DFT results

Q: What does HSE12 give for monoclinic ordered MoSe₀.₅Te₁.₅ (P2/m, No. 10)?
A: The calculated band gap is 1.25 eV.

Q: What does HISS give for orthorhombic AlCu₂Se₂Te (Cmc2₁, No. 36)?
A: The calculated band gap is 0.00 eV.

Task: estimate the DFT (LDA) result for orthorhombic CsNa₂RbSSe (Imm2, No. 44) (remark: doubtful: it includes the strain energy of another functional's geometry).
Answer: ΔE_f -1.15 eV atom⁻¹

Q: What does r²SCAN+SOC give for monoclinic GeInRh₈Sc₄Zn₂ (C2/m, No. 12) (remark: doubtful: it includes the strain energy of another functional's geometry)?
A: The ΔE_mix vs. R-3m Sc₂Rh₄ZnIn and R-3m Sc₂Rh₄ZnGe is -2.888 meV/atom.

Q: What does BEEF-vdW give for orthorhombic Ni₃Si₄Ti₂ (110) (Cmce, No. 64) (film 7.0 angstroms in thickness)?
A: The N(E) within ~0.2 eV of E_F is 0.551 states/eV per atom.

Q: What does BEEF-vdW give for MgRuRhSi (F-43m)?
A: The N(E) within ~0.2 eV of E_F is 0.292 states/eV per atom and the average Fermi velocity is 7.752 10⁵ m/s.

Q: What does DFT-PBEsol give for Sc2ZrZn (P4/mmm) (remark: doubtful)?
A: The average Fermi velocity is 2.346 10⁵ m/s.

Q: What does DFT-PBEsol give for a Ni-for-Ta substitution in tetragonal SiTa₂ (I4/mcm, No. 140) (1 of 16 replaced)?
A: The substitution energy E_sub is 1.18 eV.

Task: estimate the HSE12 result for Ti substituting for Sc in Sc2In2AlN5 (R-3m) (1 in 8) (remark: doubtful: a missing or small moment may come from starting with too little spin, or none).
Answer: calculated largest spacing between adjacent energy levels near the Fermi level 2.284 eV, total spin moment per cell 0.000 μ_B and maximum local spin moment 0.000 μ_B

Q: What does SG4 give for Au substituting for Ni in NbNi2Al (P4/mmm) (25% Au)?
A: The N(E) within ~0.4 eV of E_F is 0.727 states/eV per atom.

Task: estimate the DFT-r2SCAN result for a neutral B interstitial in hexagonal Ir₆MoRh (P-6m2, No. 187) (24-atom host supercell).
Answer: maximum displacement of a host atom from its unrelaxed position 0.186 Å

Task: estimate the DFT-r2SCAN result for NbRhNi2 (Pmmn).
Answer: cell length a 4.246 Å, b 5.261 Å and lattice parameter c 4.617 Å

Task: estimate the DFT-PBEsol result for a neutral Co vacancy defect in tetragonal CoIrW₂ (P4/mmm, No. 123) (32-atom supercell, referenced to the pure elements).
Answer: formation enthalpy 3.21 eV

Task: estimate the HSEsol result for tetragonal GaInNa₂Se₄ (100) (I-4, No. 82) (film 10.1 angstroms in thickness).
Answer: EA 3.56 eV

Task: estimate the DFT-HSE06 result for triclinic CuLi₅O₄ (100) (P-1, No. 2) (film 6.6 angstroms in thickness).
Answer: average nearest-neighbor distance ⟨d_NN⟩ 1.856 Å, height difference between the highest and lowest nuclei in the film 5.141 Å and minimum atomic pair distance r_min 1.796 Å

Task: estimate the r²SCAN+SOC result for tetragonal CuGaIrZn (I-4m2, No. 119).
Answer: ΔE_f -0.25 eV atom⁻¹

Q: What does DFT-r2SCAN give for orthorhombic N₂WY (001) (Pnma, No. 62) (film 15.6 angstroms in thickness)?
A: The surface energy γ is 2.38 J/m2.

Q: What does OFR2 give for monoclinic AgCaLaSe₃ (001) (P2₁/m, No. 11) (film 17.9 angstroms in thickness)?
A: The EA is 3.81 eV.

Task: estimate the r²SCAN+rVV10 result for a Si-for-Bi substitution in monoclinic BiIMnSe₂ (C2/m, No. 12) (16.7% Si substitution) (remark: not the ground state).
Answer: total spin moment per cell 29 μ_B and maximum local spin moment 4.580 μ_B

Q: What does DFT-HSE06 give for the (100) surface of Zr2TiO6 (P42/mnm) (7.1 Å film)?
A: The IP is 8.55 eV.

Task: estimate the DFT (LDA) result for rhombohedral Fe₃Ni (0001) (R-3m, No. 166) (film 4.0 angstroms in thickness).
Answer: net spin moment 2.28 Bohr magnetons per atom

Task: estimate the DFT-r2SCAN result for hexagonal CuIn₃Ir₂Mg₃ (P-62m, No. 189) (remark: doubtful).
Answer: N(E) within ~0.2 eV of E_F 0.416 states/eV per atom

Task: estimate the DFT-r2SCAN result for rhombohedral CN₇Ti₇V (R3m, No. 160).
Answer: ΔE_f -1.75 eV atom⁻¹

Q: What does optPBE-vdW give for a vanadium-for-Zr substitution in trigonal Si₃Y₄Zr (P-31m, No. 162) (1 of 4 replaced)?
A: The N(E) within ~0.4 eV of E_F is 0.734 states/eV per atom, the spin polarization near E_F is -4.07 %, the total spin moment per cell is 1.579 μ_B and the maximum local spin moment is 1.656 μ_B.

Q: What does DFT-PBEsol give for a (001)-oriented film of As₂GeNi₅ (slab thickness of about 11 Å, indexed in the ordered cell, As atoms nearest the surface replaced with P)?
A: The vacuum work function is 5.27 eV.

Q: What does DFT-r2SCAN give for FeCoSb4 (P2/m)?
A: The net spin moment is 0.17 Bohr magnetons per atom.

Q: What does DFT-PBEsol give for a P-for-Te substitution in tetragonal TeZr₃ (P4/mmm, No. 123) (1 of 8 replaced)?
A: The substitution energy E_sub is -0.43 eV.

Task: estimate the optB88-vdW result for neutral Rh on the Hf site in tetragonal Hf₂Rh₃Y (P4/mmm, No. 123) (24-atom supercell, referenced to the pure elements) (remark: doubtful: it includes the strain energy of another functional's geometry).
Answer: formation enthalpy 1.57 eV

Q: What does DFT-r2SCAN give for orthorhombic PtRh₄V₃ (Amm2, No. 38)?
A: The V/N is 13.6 Å^3/atom.

Task: estimate the mBEEF result for tetragonal Au₂MgMn (110) (P4/mmm, No. 123) (film 4.5 angstroms in thickness).
Answer: calculated band gap 0.00 eV

Task: estimate the DFT-r2SCAN result for Ta3WMo4Ru4Pt4 (Immm).
Answer: V/N 15.2 Å^3/atom

Task: estimate the DFT-r2SCAN result for orthorhombic Ge₂Hf₁₀Sn₄TiZr (Imm2, No. 44).
Answer: ΔE_f -0.52 eV atom⁻¹